Q: What does PBE give for rhombohedral CaZnC2O6 (R-3, No. 148)?
A: The theoretical minimum direct band gap is 5.019 eV.

Q: What does GW (G₀W₀@PBEsol) give for rhombohedral ScGaAlInO6 (R3, No. 146) (under uniaxial strain of +1.5% in the [0001] direction)?
A: The theoretical minimum direct band gap is 5.089 eV.

Task: estimate the HSE06@PBE result for orthorhombic CaMgAsI (Pmm2, No. 25) (biaxially strained by +2% in the (001) plane).
Answer: theoretical minimum direct band gap 2.083 eV

Task: estimate the PBE result for tetragonal GeSnO2 (P4mm, No. 99).
Answer: theoretical minimum direct band gap 1.910 eV

Q: What does PBE0 give for Ga2TiO5 (C2/c)?
A: The theoretical minimum direct band gap is 4.935 eV.

Q: What does GW (G₀W₀@PBE) give for LaTaO4 (P-4m2)?
A: The theoretical minimum direct band gap is 3.703 eV.

Task: estimate the r2SCAN result for monoclinic YSc4GaN6 (Cm, No. 8) (biaxially strained by +1% in the (100) plane).
Answer: theoretical minimum direct band gap 0.863 eV

Task: estimate the HSE06@PBE result for ferroelectric lithium tantalate (R3c, No. 161) (under uniaxial strain of -0.75% in the [11-20] direction).
Answer: theoretical minimum direct band gap 5.644 eV
In experiments on unstrained LiTaO3 (R3c), the smallest direct gap is 4.9 eV (298 K).